monoclinic CoO2Rb (space group P21/c, No. 14); r2SCAN+U; maximum on-site magnetic moment: 2.70 μB; net magnetization: 0.00 T; energy of the lowest non-ferromagnetic order relative to the ferromagnetic state: -179 meV per magnetic atom
monoclinic Mn3Ni2O8 (space group C2/m, No. 12); r2SCAN+U; maximum on-site magnetic moment: 2.62 μB; energy of the lowest non-ferromagnetic order relative to the ferromagnetic state: -48 meV per magnetic atom
trigonal ordered W0.5Mo0.5Cl3 (space group P-31m, No. 162); r2SCAN+U+rVV10; maximum on-site magnetic moment: 2.07 μB; net magnetization: 0.00 T
Cr2VWO8 (space group Immm); r2SCAN+U; maximum on-site magnetic moment: 2.40 μB; net magnetization: 0.66 T; energy of the lowest non-ferromagnetic order relative to the ferromagnetic state: 3 meV per magnetic atom
orthorhombic BRh3Sc (space group Pmm2, No. 25); r²SCAN (remark: the magnetic order is undecided); maximum on-site magnetic moment: 1.08 μB; net magnetization: 0.08 T; absolute DOS spin polarization at E_F: 7 %
Ba2CoSi2O7 (space group P-421m); r²SCAN (remark: the magnetic order is undecided); maximum on-site magnetic moment: 2.48 μB; net magnetization: 0.00 T; energy of the lowest non-ferromagnetic order relative to the ferromagnetic state: -6 meV per magnetic atom
tetragonal FeTaO4 (iron(III) tantalate) (space group I41md, No. 109); r2SCAN+U; maximum on-site magnetic moment: 4.00 μB; net magnetization: 0.00 T; energy of the lowest non-ferromagnetic order relative to the ferromagnetic state: -86 meV per magnetic atom; vs expt.: FeTaO4 (P42/mnm): ordered moment 2.96 μB (for Fe, 77 K)
CaEu2O3 (space group C2/c); r²SCAN; maximum on-site magnetic moment: 6.63 μB; net magnetization: 1.77 T; absolute DOS spin polarization at E_F: 90 %; energy of the lowest non-ferromagnetic order relative to the ferromagnetic state: 19 meV per magnetic atom
cubic BeCo2Ta (space group Fm-3m, No. 225); r²SCAN; maximum on-site magnetic moment: 1.12 μB; net magnetization: 0.00 T; absolute DOS spin polarization at E_F: 0.0 %; energy of the lowest non-ferromagnetic order relative to the ferromagnetic state: -46 meV per magnetic atom
LiCuMnO4 (space group Imma); r2SCAN+U; maximum on-site magnetic moment: 2.65 μB; net magnetization: 0.17 T; energy of the lowest non-ferromagnetic order relative to the ferromagnetic state: -69 meV per magnetic atom
orthorhombic Cl11Sc9 (space group Amm2, No. 38); r²SCAN; maximum on-site magnetic moment: 0.28 μB; net magnetization: 0.01 T; absolute DOS spin polarization at E_F: 13 %; energy of the lowest non-ferromagnetic order relative to the ferromagnetic state: 0.0 meV per magnetic atom
tetragonal FeGa2 (space group I4/mmm, No. 139); r²SCAN; maximum on-site magnetic moment: 2.41 μB; net magnetization: 0.00 T; absolute DOS spin polarization at E_F: 0.0 %; energy of the lowest non-ferromagnetic order relative to the ferromagnetic state: -21 meV per magnetic atom